First-principles data

RbSm3F10 in #225 by r²SCAN → electrons per atom (filled shells, Rb 4p) 6.0, band centre from the valence band top (filled shells, Rb 4p) -6.40 eV, electrons per atom (filled shells, Sm 5d) 1.0, band centre from the valence band top (filled shells, Sm 5d) -2.03 eV, electrons per atom (filled shells, F 2p) 5.6, band centre from the valence band top (filled shells, F 2p) -1.20 eV
TlCrP2O7 in #14 by r²SCAN+U → electrons per atom (filled shells, P 3p) 1.1, band centre from the valence band top (filled shells, P 3p) -5.89 eV, electrons per atom (filled shells, O 2p) 5.0, band centre from the valence band top (filled shells, O 2p) -3.54 eV
Tb3Si2O6Cl5 in #12 by r²SCAN → electrons per atom (filled shells, Tb 5d) 1.2, band centre from the valence band top (filled shells, Tb 5d) -2.21 eV, electrons per atom (filled shells, Si 3p) 0.9, band centre from the valence band top (filled shells, Si 3p) -4.42 eV, electrons per atom (filled shells, O 2p) 5.1, band centre from the valence band top (filled shells, O 2p) -2.57 eV
ZnPdF4 in C2/c by r²SCAN → electrons per atom (filled shells, Zn 3d) 10, band centre from the valence band top (filled shells, Zn 3d) -3.87 eV, electrons per atom (filled shells, Pd 4d) 8.3, band centre from the valence band top (filled shells, Pd 4d) -1.40 eV, electrons per atom (filled shells, F 2p) 5.7, band centre from the valence band top (filled shells, F 2p) -3.64 eV
Gd3Mg3HgGa2 in #189 by r²SCAN → electrons per atom (filled shells, Gd 5d) 2.3, band centre from the Fermi level (filled shells, Gd 5d) -1.57 eV, electrons per atom (filled shells, Gd 4f) 7.0, band centre from the Fermi level (filled shells, Gd 4f) -5.41 eV, electrons per atom (filled shells, Hg 5d) 9.9, band centre from the Fermi level (filled shells, Hg 5d) -7.83 eV
ZnSnGe2O6 in #15 by r²SCAN → electrons per atom (filled shells, Ge 4s) 0.5, band centre from the valence band top (filled shells, Ge 4s) -8.94 eV, electrons per atom (filled shells, Ge 4p) 1.0, band centre from the valence band top (filled shells, Ge 4p) -5.55 eV, electrons per atom (filled shells, O 2p) 5.1, band centre from the valence band top (filled shells, O 2p) -3.88 eV
La2Au3Al5 in #72 by r²SCAN → electrons per atom (filled shells, La 5d) 2.3, band centre from the Fermi level (filled shells, La 5d) -2.18 eV, electrons per atom (filled shells, La 4f) 0.1, band centre from the Fermi level (filled shells, La 4f) -1.83 eV, electrons per atom (filled shells, Au 5d) 9.5, band centre from the Fermi level (filled shells, Au 5d) -5.49 eV
Ta2O2(SO4)3 in #33 by r²SCAN → electrons per atom (filled shells, Ta 5d) 2.5, band centre from the valence band top (filled shells, Ta 5d) -3.38 eV, electrons per atom (filled shells, S 3p) 1.2, band centre from the valence band top (filled shells, S 3p) -6.45 eV, electrons per atom (filled shells, O 2p) 4.8, band centre from the valence band top (filled shells, O 2p) -2.84 eV